Computed values

* Li6Zr4S11 (No. 12): DFT-HSE06 calculated VBM–CBM gap 1.94 eV
* KCd4V3O12 (No. 15), gap: G0W0: the Bethe-Salpeter equation (on r2SCAN's bands) Bethe-Salpeter binding energy E_b of the first singlet exciton 1.153 eV, splitting between the lowest singlet and the lowest bright exciton 438 meV, energy spacing from the lowest singlet exciton (S_1) to the first nondark one 7 meV, total oscillator strength of the first bright excitonic transition 0.13 per nm³, first bright exciton's oscillator strength in its most strongly absorbed polarisation 0.4 per nm³, exciton singlet–triplet splitting 121.9 meV
* Th2SiP (R-3m), wavelength: 633, thickness: 10: DFT-PBEsol minimum plasma energy over polarizations 3.87 eV, ratio of the second-largest to the largest principal plasma energy 0.92, R(633 nm) 41 %, plasmonic quality factor −ε_1/ε_2 at 633 nm 0.00, L* 71, colour coordinate a* -2
* Li2BaSiSe4 (I-42m): DFT-r2SCAN enthalpy of formation -1.43 eV/atom